Crystal, Space group, Theory, Remark, Result
monoclinic MgV2S2O4, No. 12, PBEsol, -, static dielectric constant 13.9
monoclinic ScSbO4, No. 12, PBEsol, without LO-TO splitting, highest optical phonon frequency at Γ 838 cm⁻¹